At the ωB97M-V//ωB97X-D3(BJ) level, the Bi⁻ + OH dissociation channel of gaseous Bi(OH)⁻ (remark: not checked against measurements) shows a dissociation energy at 0 K of 2.81 eV.